r2SCAN+rVV10 gives an unsupported (101) nanosheet comprising 6 cationic layers of t-Hf₀.₅Zr₀.₅O₂ (P42/nmc) (Miller indices for a 3.6 × 3.6 × 5.2 Å cell, alternating Hf and Zr planes, unpassivated, 2 Ga_Hf + 1 V_O per 45 Å² cell, dopants in the surface cation layer) (remark: not checked against measurements; the doped film is only metastable) a Ga solution energy with β-Ga₂O₃ as the Ga source and monoclinic HfO₂ as the sink of 0.247 eV per Ga and a change in E_vac(dopant side) − E_vac(far side) due to doping of 0.02 eV.